Crystal & System & Theory & Remark & Initial-state gallium 1s core-electron binding energy minus its mean value in the film without defects [eV] & Change in the atom's initial-state Ga 1s binding energy on introducing the defect [eV] \\
\hline
amorphous phase of In-Ga-Zn-O with 3:2:1 cation stoichiometry & Ga atom (neighbours O at 1.85, 1.89, 1.97 and 2.18 Å; H at 1.67 Å; nearest metal In at 3.05 Å; 1.67 Å from the defect) at an O vacancy holding one H (charge +1; as H on metal; the missing O was bonded to 1 In, 1 Ga and 1 Zn; nearest metals Ga at 1.7 Å, In at 2.0 Å, Zn at 3.2 Å, Ga at 3.2 Å and In at 3.7 Å) & r²SCAN & not checked against measurements; a learned potential made the glass; includes a lasting rearrangement of the glass; without the cell's charged background, about 0.2 eV higher per unit of positive charge; with the core hole its sign may differ & 0.49 & 0.66 \\
amorphous Ga-Zn mixed oxide with a molar Ga-to-Zn ratio of 1:2 & Ga atom (neighbours O at 1.79, 1.80, 1.85 and 1.87 Å; nearest metal Zn at 3.21 Å; 2.52 Å from the defect) at interstitial H (charge +1; as a hydroxyl; nearest metals Zn at 2.5 Å, Ga at 2.5 Å, Zn at 2.6 Å, Zn at 2.9 Å and Zn at 3.1 Å) & r²SCAN & not checked against measurements; a learned potential made the glass; without the cell's charged background, about 0.2 eV higher per unit of positive charge; with the core hole its sign may differ & 0.05 & 0.72 \\
amorphous Ga$_2$O$_3$ & Ga atom (bonded to 5 O; 4.00 Å from the defect) at an O vacancy with one H 2.1 Å away (charge -1; as H on metal; the missing O was bonded to 3 Ga; the metals nearest to the vacant site are Ga at 1.4 Å, Ga at 1.6 Å, Ga at 2.2 Å, Ga at 3.2 Å and Ga at 3.6 Å) & r²SCAN & not checked against measurements; a learned potential made the glass; metals trap two of the electrons; without the cell's charged background, about 0.2 eV higher per unit of positive charge; with the core hole its sign may differ & -0.54 & 0.01 \\
amorphous phase of In-Ga-Zn-O with 1:4:1 cation stoichiometry & Ga atom (bonded to 4 O; 3.40 Å from the defect) at an O vacancy holding one H (charge -1; as H on metal; the missing O was bonded to 1 In, 1 Ga and 2 Zn; nearest metals Zn at 1.9 Å, Zn at 2.0 Å, Ga at 2.2 Å, In at 2.2 Å and Ga at 3.4 Å) & r²SCAN & not checked against measurements; a learned potential made the glass; metals trap two of the electrons, and in HSE06 such forms are almost never as stable as charge +1; includes a lasting rearrangement of the glass; without the cell's charged background, about 0.2 eV higher per unit of positive charge; with the core hole its sign may differ & 0.07 & -0.01 \\
amorphous InGaZnO4 of low density (4.75 g/cm³) & Ga atom (bonded to 4 O; 3.48 Å from the defect) at an O vacancy holding two H (charge 0; as two H on metals; the missing O was bonded to 2 In, 1 Ga and 1 Zn; nearest metals In at 2.0 Å, Ga at 2.3 Å, Zn at 2.6 Å, In at 2.6 Å and Zn at 3.5 Å) & r²SCAN & not checked against measurements; a learned potential made the glass; includes a lasting rearrangement of the glass; with the core hole its sign may differ & 0.35 & -0.06 \\
amorphous Ga-Zn oxide (Ga:Zn = 2:1) & Ga atom (bonded to 4 O; 3.52 Å from the defect) at an O vacancy (charge 0; the missing O was bonded to 2 Ga and 2 Zn; nearest metals Zn at 2.1 Å, Ga at 2.2 Å, Ga at 2.2 Å, Zn at 2.3 Å and Ga at 3.5 Å) & r²SCAN & not checked against measurements; a learned potential made the glass; with the core hole its sign may differ & -0.13 & 0.05 \\
amorphous phase of In-Ga-Zn-O with 1:1:4 cation stoichiometry & Ga atom (bonded to 4 O; 3.47 Å from the defect) at interstitial H (charge +1; as a hydroxyl; nearest metals Zn at 2.4 Å, Ga at 2.4 Å, Zn at 2.6 Å, In at 2.7 Å and Ga at 2.8 Å) & r²SCAN & not checked against measurements; a learned potential made the glass; includes a lasting rearrangement of the glass; without the cell's charged background, about 0.2 eV higher per unit of positive charge; with the core hole its sign may differ & -0.15 & -0.10 \\
amorphous In-Ga mixed oxide with a molar In-to-Ga ratio of 1:5 & Ga atom (neighbours O at 1.81, 1.83, 1.83 and 1.88 Å; nearest metal Ga at 2.99 Å; 2.67 Å from the defect) at interstitial H (charge +1; as a hydroxyl; nearest metals Ga at 2.4 Å, Ga at 2.5 Å, Ga at 2.7 Å, Ga at 2.7 Å and In at 3.5 Å) & r²SCAN & not checked against measurements; a learned potential made the glass; includes a lasting rearrangement of the glass; without the cell's charged background, about 0.2 eV higher per unit of positive charge; with the core hole its sign may differ & -0.20 & 0.21 \\
amorphous phase of In-Ga-Zn-O with 2:1:2 cation stoichiometry & Ga atom (bonded to 5 O; to 4 O without the defect; 3.36 Å from the defect) at an O vacancy holding two H (charge 0; as two H on metals; the missing O was bonded to 2 In and 1 Zn; nearest metals Zn at 2.0 Å, In at 2.1 Å, Zn at 2.9 Å, In at 3.1 Å and Zn at 3.4 Å) & r²SCAN & not checked against measurements; a learned potential made the glass; includes a lasting rearrangement of the glass; with the core hole its sign may differ & -0.33 & -0.41 \\
amorphous In-Ga oxide (In:Ga = 1:2) & Ga atom (bonded to 5 O; 2.36 Å from the defect) at interstitial H (charge -1; as a hydroxyl; nearest metals Ga at 2.4 Å, In at 2.8 Å, Ga at 2.9 Å, Ga at 3.1 Å and Ga at 3.4 Å) & r²SCAN & not checked against measurements; a learned potential made the glass; metals trap two of the electrons, and in HSE06 such forms are almost never as stable as charge +1; without the cell's charged background, about 0.2 eV higher per unit of positive charge; with the core hole its sign may differ & 0.10 & 0.07 \\
amorphous Ga-Zn oxide (Ga:Zn = 1:5) & Ga atom (bonded to 4 O; 2.90 Å from the defect) at an O vacancy (charge +2; the missing O was bonded to 1 Ga and 3 Zn; nearest metals Zn at 2.2 Å, Zn at 2.4 Å, Zn at 2.8 Å, Ga at 2.9 Å and Ga at 3.1 Å) & r²SCAN & not checked against measurements; a learned potential made the glass; includes a lasting rearrangement of the glass; without the cell's charged background, about 0.2 eV higher per unit of positive charge; with the core hole its sign may differ & -0.06 & -0.09 \\
amorphous phase of In-Ga-Zn-O with 1:3:2 cation stoichiometry & Ga atom (bonded to 4 O; 3.92 Å from the defect) at an O vacancy (charge 0; the missing O was bonded to 1 In, 1 Ga and 2 Zn; nearest metals In at 1.5 Å, Zn at 1.8 Å, Ga at 2.0 Å, Zn at 2.5 Å and Ga at 3.6 Å) & r²SCAN & not checked against measurements; a learned potential made the glass; with the core hole its sign may differ & -0.29 & -0.04 \\
amorphous phase of In-Ga-Zn-O with 10:1:1 cation stoichiometry & Ga atom (bonded to 5 O; 2.38 Å from the defect) at interstitial H (charge +1; as a hydroxyl; nearest metals Ga at 2.4 Å, In at 2.6 Å, In at 2.8 Å, In at 2.9 Å and Zn at 3.2 Å) & r²SCAN & not checked against measurements; a learned potential made the glass; includes a lasting rearrangement of the glass; without the cell's charged background, about 0.2 eV higher per unit of positive charge; with the core hole its sign may differ & 0.21 & 0.16 \\
amorphous In-Ga oxide (In:Ga = 3:1) & Ga atom (neighbours O at 1.83, 1.91, 1.93, 1.96 and 2.16 Å; nearest metal In at 3.13 Å; 2.69 Å from the defect) at interstitial H (charge +1; as a hydroxyl; nearest metals In at 2.6 Å, Ga at 2.6 Å, Ga at 2.7 Å, In at 2.9 Å and In at 2.9 Å) & r²SCAN & not checked against measurements; a learned potential made the glass; without the cell's charged background, about 0.2 eV higher per unit of positive charge; with the core hole its sign may differ & 0.11 & 0.46 \\
amorphous phase of In-Ga-Zn-O with 2:3:1 cation stoichiometry & Ga atom (bonded to 4 O; 3.60 Å from the defect) at interstitial H (charge +1; as a hydroxyl; nearest metals Ga at 2.4 Å, Ga at 2.6 Å, In at 2.7 Å, Ga at 2.8 Å and Ga at 3.0 Å) & r²SCAN & not checked against measurements; a learned potential made the glass; without the cell's charged background, about 0.2 eV higher per unit of positive charge; with the core hole its sign may differ & 0.06 & -0.04 \\
amorphous In-Ga-Zn oxide (In:Ga:Zn = 1:1:2) & Ga atom (bonded to 4 O; 3.77 Å from the defect) at an O vacancy with one H 2.2 Å away (charge -1; as H on metal; the missing O was bonded to 2 Ga and 1 Zn; the metals nearest to the vacant site are Ga at 1.6 Å, Zn at 1.7 Å, Ga at 2.7 Å, Zn at 3.1 Å and Zn at 3.2 Å) & r²SCAN & not checked against measurements; a learned potential made the glass; metals trap two of the electrons, and in HSE06 such forms are almost never as stable as charge +1; includes a lasting rearrangement of the glass; without the cell's charged background, about 0.2 eV higher per unit of positive charge; with the core hole its sign may differ & -0.14 & -0.07 \\
amorphous Ga-Zn oxide (Ga:Zn = 1:1) & Ga atom (bonded to 4 O; 3.76 Å from the defect) at interstitial H (charge -1; as a hydroxyl; nearest metals Zn at 2.4 Å, Zn at 2.4 Å, Zn at 2.6 Å, Zn at 2.7 Å and Zn at 3.2 Å) & r²SCAN & not checked against measurements; a learned potential made the glass; metals trap two of the electrons; includes a lasting rearrangement of the glass; without the cell's charged background, about 0.2 eV higher per unit of positive charge; with the core hole its sign may differ & 0.03 & 0.28 \\
amorphous phase of In-Ga-Zn-O with 3:1:1 cation stoichiometry & Ga atom (bonded to 4 O; 3.74 Å from the defect) at an O vacancy (charge 0; the missing O was bonded to 2 In and 2 Zn; nearest metals Zn at 1.4 Å, Zn at 1.5 Å, In at 2.4 Å, In at 2.6 Å and Zn at 3.6 Å) & r²SCAN & not checked against measurements; a learned potential made the glass; with the core hole its sign may differ & 0.17 & -0.03 \\
amorphous phase of In-Ga-Zn-O with 4:1:1 cation stoichiometry & Ga atom (with a share of the trapped electrons; neighbours O at 1.82, 1.84 and 1.95 Å; nearest metal In at 2.60 Å; 1.47 Å from the defect) at an O vacancy with one H 3.2 Å away (charge -1; as H on metal; the missing O was bonded to 2 In, 1 Ga and 1 Zn; the metals nearest to the vacant site are Ga at 1.5 Å, In at 1.9 Å, In at 2.1 Å, Ga at 3.7 Å and In at 3.8 Å) & r²SCAN & not checked against measurements; a learned potential made the glass; it may ionize in a larger cell; metals trap two of the electrons, and in HSE06 such forms are almost never as stable as charge +1; includes a lasting rearrangement of the glass; without the cell's charged background, about 0.2 eV higher per unit of positive charge; with the core hole its sign may differ & 0.14 & 0.10 \\
amorphous In-Ga-Zn oxide (In:Ga:Zn = 1:3:6) & Ga atom (bonded to 4 O; 2.52 Å from the defect) at interstitial H (charge +1; as a hydroxyl; nearest metals Ga at 2.4 Å, Ga at 2.5 Å, Zn at 2.6 Å, Zn at 2.7 Å and Ga at 2.9 Å) & r²SCAN & not checked against measurements; a learned potential made the glass; without the cell's charged background, about 0.2 eV higher per unit of positive charge; with the core hole its sign may differ & 0.07 & 0.16 \\
amorphous phase of In-Ga-Zn-O with 1:2:1 cation stoichiometry & Ga atom (bonded to 4 O; to 5 O without the defect; 2.54 Å from the defect) at an O vacancy with one H 2.3 Å away (charge -1; as H on metal; the missing O was bonded to 1 In, 2 Ga and 1 Zn; the metals nearest to the vacant site are Ga at 1.6 Å, In at 1.7 Å, Ga at 2.5 Å, Zn at 2.6 Å and In at 3.7 Å) & r²SCAN & not checked against measurements; a learned potential made the glass; metals trap two of the electrons, and in HSE06 such forms are almost never as stable as charge +1; without the cell's charged background, about 0.2 eV higher per unit of positive charge; with the core hole its sign may differ & 0.01 & -0.10 \\
amorphous In-Ga mixed oxide with a molar In-to-Ga ratio of 1:1 & Ga atom (bonded to 5 O; 3.38 Å from the defect) at interstitial H (charge -1; as H on metal; nearest metals Ga at 1.5 Å, In at 2.3 Å, Ga at 3.2 Å, In at 3.3 Å and Ga at 3.3 Å) & r²SCAN & not checked against measurements; a learned potential made the glass; usually not the lowest form at this charge; without the cell's charged background, about 0.2 eV higher per unit of positive charge; with the core hole its sign may differ & -0.15 & -0.25 \\
amorphous Ga-Zn mixed oxide with a molar Ga-to-Zn ratio of 5:1 & Ga atom (bonded to 5 O; 3.78 Å from the defect) at an O vacancy (charge +2; the missing O was bonded to 2 Ga and 1 Zn; nearest metals Ga at 1.6 Å, Ga at 2.4 Å, Zn at 2.8 Å, Ga at 3.4 Å and Ga at 3.6 Å) & r²SCAN & not checked against measurements; a learned potential made the glass; without the cell's charged background, about 0.2 eV higher per unit of positive charge; with the core hole its sign may differ & 0.30 & 0.25 \\
amorphous In-Ga-Zn oxide (In:Ga:Zn = 5:1:3) & Ga atom (bonded to 4 O; 2.38 Å from the defect) at interstitial H (charge +1; as a hydroxyl; nearest metals Zn at 2.4 Å, Ga at 2.4 Å, In at 2.4 Å, In at 2.5 Å and Zn at 2.6 Å) & r²SCAN & not checked against measurements; a learned potential made the glass; without the cell's charged background, about 0.2 eV higher per unit of positive charge; with the core hole its sign may differ & -0.21 & 0.21 \\
amorphous In-Ga-Zn oxide (In:Ga:Zn = 2:1:1) & Ga atom (neighbours O at 1.87, 1.91 and 1.92 Å; H at 1.55 Å; nearest metal In at 3.01 Å; 1.55 Å from the defect) at an O vacancy with one H 2.3 Å away (charge -1; as H on metal; the missing O was bonded to 1 In and 2 Ga; the metals nearest to the vacant site are Ga at 1.7 Å, In at 1.7 Å, Ga at 2.2 Å, Zn at 3.2 Å and In at 3.2 Å) & r²SCAN & not checked against measurements; a learned potential made the glass; it may ionize in a larger cell; metals trap two of the electrons, and in HSE06 such forms are almost never as stable as charge +1; without the cell's charged background, about 0.2 eV higher per unit of positive charge; with the core hole its sign may differ & 0.36 & 0.15 \\